| crystal | space group | case | functional | remark | calculated energy of the lowest unoccupied state relative to the highest occupied state [eV] |
|---|---|---|---|---|---|
| stannite copper cadmium tin selenide | I-42m, no. 121 | substitutional Pd on the Cu site, 1 out of 8 | HSE | - | 0.000 |
| In3GaP3As | P3m1, no. 156 | - | WC | - | 0.064 |
| ordered In0.6Al0.4Sb | I-4m2, no. 119 | neutral Sb vacancy (next to 2 Al and 2 In), 30-atom simulation cell | r²SCAN | doubtful: the moment doesn't fit the electron count, so bands are partly filled on this k-mesh | 0.000 |
| Pb7SSe4Te2 | C2/m, no. 12 | - | r2SCAN+rVV10+SOC | - | 0.115 |